parallel-plate capacitor of wurtzite-type Al₀.₆₇Sc₀.₃₃N(0001) with both Mo(110) plates grounded, 8 cation planes thick, ordered alloy with zigzag chains of the rarer cation, bcc Mo strained to fit the film, abrupt single-domain model, with Ta in place of the metal of the electrode's first plane at its top interface; RPBE on r²SCAN+rVV10 geometries (remark: not checked against measurements); difference between the polarities in the two interfaces' mean electron barrier (polarized up minus down): 0.13 eV; energy difference between the polarities (polarized up minus down): 0.19 J/m²
amorphous In-Ga-O with In:Ga = 1:1, O atom (bonded to 2 In and 1 Ga; 3.29 Å from the defect) at an O vacancy holding one H (charge +1; as H on metal; the missing O was bonded to 3 In and 1 Ga; nearest metals Ga at 1.9 Å, In at 2.3 Å, In at 2.6 Å, In at 2.7 Å and Ga at 3.6 Å); r2SCAN (remark: not checked against measurements; a learned potential made the glass; without the cell's charged background, about 0.2 eV higher per unit of positive charge; with the core hole its sign may differ); initial-state O 1s binding-energy shift (relative to its element's mean in the defect-free film): -0.08 eV; initial-state O 1s binding-energy shift (relative to the same atom without the defect): 0.16 eV